At the HSE06 level, a neutral Ta vacancy in Ti2TaB6 [P-31m] (54-atom cell, from the pure elements) (remark: doubtful: it includes the strain energy of another functional's geometry) shows a ΔEf of 3.16 eV.
According to PBEsol, a (112̄0)-oriented surface of ilmenite-type zinc metasilicate (t_film = 4.8 Å) has a computed minimum direct band gap of 2.817 eV.